Task: estimate the r2SCAN+rVV10 result for P-62m Pd2Si(0001) on P-3m1 MgBr2(0001) (remark: this method failed a lab check: work of separation).
Answer: W_sep 0.41 J/m^2